[ensemble Monte Carlo (on r²SCAN's valleys corrected by HSE06)] YInSe3 (space group R3m): mean velocity of electrons over their first 50 nm at 100 kV/cm = 1.91 10⁷ cm/s, drift velocity of electrons at 100 kV/cm = 0.94 10⁷ cm/s
[ensemble Monte Carlo (on r²SCAN's valleys corrected by HSE06)] MgZnS2 (space group Pna21), bands: hse06, direction: fastest, kelvin: 300, field: 100, length: 50: mean velocity of electrons over their first 50 nm at 100 kV/cm = 1.57 10⁷ cm/s, electron mobility along the field by Monte Carlo = 330 cm²/(V s)